{"compound": "Ti–O bond-breaking reaction of Ti(OH)₃-OTi(OH)₃ (TiO₂ cluster model) in water with NH₂OH as the O-nucleophile", "system": "3 additional explicit H₂O, etchant at 1 mol L⁻¹, path starting with binding of the new group at the metal center", "method": "ωB97M-V/C-PCM//B3LYP-D4", "remark": "this method missed its lab check; the metal has fewer neighbors than in many solids, so may react far more easily than its film; the metal may hold too few waters; ωB97M-V's barriers on metals are below measured ones; forms with a further bridge, which can be much lower, were left out", "Gibbs free energy barrier at 25 °C (largest rise from the reactants or any preceding minimum) [kJ/mol]": 52.8, "log10(k_Eyring/s⁻¹) per bond at 25 °C with 1 mol/L etchant": 3.5}
{"compound": "Si-Si bond of Si(OH)-Si at a corner of an H-terminated ten-atom silicon cluster (a (111) surface model), oxidized by H₂O₂ in the presence of HF in water", "system": "3 extra explicit H2O, preassociated etchant at 1 mol/L, multistep oxidation", "method": "r2SCAN-D4/SMD//B3LYP-D4", "remark": "this method missed its lab check", "Gibbs free energy barrier at 25 °C (largest rise from the reactants or any preceding minimum) [kJ/mol]": 82.2, "lg(k/s⁻¹) per bond from Eyring theory at 25 °C and c(preassociated etchant) = 1 mol/L": -1.6}
{"compound": "wet-etch step in which H₃PO₄ in water breaks the Zr-O bond of the ZrO₂ cluster model Zr(OH)F₂-OZr(OH)₃", "system": "3 additional explicit H₂O, etchant at 1 mol L⁻¹, path starting with binding of the new group at the metal center", "method": "ωB97M-V/SMD//B3LYP-D4", "remark": "this method missed its lab check; the metal has fewer neighbors than in many solids, so may react far more easily than its film; the metal may hold too few waters; ωB97M-V's barriers on metals are below measured ones; forms with a further bridge, which can be much lower, were left out", "Gibbs free energy barrier at 25 °C (largest rise from the reactants or any preceding minimum) [kJ/mol]": 48.8, "log10(k_Eyring/s⁻¹) per bond at 25 °C with 1 mol/L etchant": 4.2}
{"compound": "aqueous cleavage of the Si-O bond of Si(OSi(OH)3)(OH)2-OSi(OH)3 (a cluster model of SiO2) by water (helped by H3PO4)", "system": "1 M etchant, 3 more waters treated explicitly, associative channel", "method": "LC-ωPBE-D3(BJ)/SMD//B3LYP-D4", "remark": "this method missed its lab check", "Gibbs free energy barrier at 25 °C (largest rise from the reactants or any preceding minimum) [kJ/mol]": 73.1, "log10(k_Eyring/s⁻¹) per bond at 25 °C with 1 mol/L etchant": 0.0}
{"compound": "splitting of the silicon–nitrogen bond of SiF₂-NH in the SiF₂NH(SiH₂NH) ring, a molecular model of silicon nitride, on reaction with HF in water", "system": "etchant conc. 1 M, 3 added explicit waters, 2nd alternate to the lowest path located, associative type", "method": "ωB97M-V/SMD//B3LYP-D4", "remark": "this method missed its lab check; ωB97M-V's Si-N barriers are far below those from measured etch rates", "Gibbs free energy barrier at 25 °C (largest rise from the reactants or any preceding minimum) [kJ/mol]": 68.7}
{"compound": "wet-etch step in which HF in water breaks the Si-O bond of the SiO₂ cluster model Si(OH)₂F-OSi(OH)₃", "system": "4 added explicit waters, c(etchant) = 1 mol/L, associative path instead of the lowest path located", "method": "r2SCAN-D4/SMD//B3LYP-D4", "remark": "this method missed its lab check", "Gibbs free energy barrier at 25 °C (largest rise from the reactants or any preceding minimum) [kJ/mol]": 32.5}
{"compound": "Al-O bond scission by aqueous H₂PO₄⁻ in Al(OH)₂(H₂O)-OSi(OH)₃ (a model cluster for Al silicate)", "system": "extra explicit H2O: 3, etchant: 1 mol/L, path: alternative to lowest found, mechanism: metal binds incoming group first", "method": "ωB97M-V/C-PCM//B3LYP-D4", "remark": "this method missed its lab check; the metal has fewer neighbors than in many solids, so may react far more easily than its film; the metal may hold too few waters; ωB97M-V's barriers on metals are below measured ones; forms with a further bridge, which can be much lower, were left out", "Gibbs free energy barrier at 25 °C (largest rise from the reactants or any preceding minimum) [kJ/mol]": 56.0}
{"compound": "aqueous cleavage of the Si-H bond of Si-H at a corner of a ten-atom cage cut from silicon and capped with H, as on a (111) face (a cluster model of silicon) by water (helped by NH3)", "system": "3 added explicit waters, c(etchant) = 1 mol/L, associative path instead of the lowest path located", "method": "LC-ωPBE-D3(BJ)/SMD//B3LYP-D4", "remark": "this method missed its lab check", "Gibbs free energy barrier at 25 °C (largest rise from the reactants or any preceding minimum) [kJ/mol]": 127.7}
{"compound": "aqueous Ti(OH)₃-OTi(OH)₃ + F⁻ reaction (Ti–O cleavage, TiO₂ cluster model)", "system": "extra explicit H2O: 2, etchant: 1 mol/L, path: alternative to lowest found, mechanism: metal binds incoming group first", "method": "ωB97M-V/C-PCM//B3LYP-D4", "remark": "this method missed its lab check; the metal has fewer neighbors than in many solids, so may react far more easily than its film; the metal may hold too few waters; ωB97M-V's barriers on metals are below measured ones; forms with a further bridge, which can be much lower, were left out", "Gibbs free energy barrier at 25 °C (largest rise from the reactants or any preceding minimum) [kJ/mol]": 52.9}
{"compound": "the aqueous cleavage of the Si-N bond of Si(NH2)(OH)2-NHSiH3 (a cluster model of silicon nitride) by HF2⁻ with NH4⁺", "system": "3 further explicit waters, etchant at 1 mol/L, its parts already together, a second alternative to the lowest path found, associative path", "method": "LC-ωPBE-D3(BJ)/SMD//B3LYP-D4", "remark": "this method missed its lab check; ωB97M-V's Si-N barriers are far below those from measured etch rates", "Gibbs free energy barrier at 25 °C (largest rise from the reactants or any preceding minimum) [kJ/mol]": 52.4}
{"compound": "SiGe cluster model Si(GeH₃)₃-H undergoing Si-H oxidation by aqueous ClO⁻", "system": "multistep oxidation in 1 M etchant with 3 extra explicit solvent waters", "method": "r2SCAN-D4/SMD//B3LYP-D4", "remark": "this method missed its lab check; only the oxidant's O transfer was searched, and its Cl transfer may be much faster", "Gibbs free energy barrier at 25 °C (largest rise from the reactants or any preceding minimum) [kJ/mol]": 50.8, "log10(k_Eyring/s⁻¹) per bond at 25 °C with 1 mol/L etchant": 3.9}
{"compound": "aqueous etch step in which water breaks the Si-H bond of Si(SiH₃)₂F-H (cluster model for silicon) with the aid of H₃PO₄", "system": "1 M etchant, 3 more waters treated explicitly, associative channel", "method": "r2SCAN-D4/SMD//B3LYP-D4", "remark": "this method missed its lab check", "Gibbs free energy barrier at 25 °C (largest rise from the reactants or any preceding minimum) [kJ/mol]": 80.3, "log10(k_Eyring/s⁻¹) per bond at 25 °C with 1 mol/L etchant": -1.3}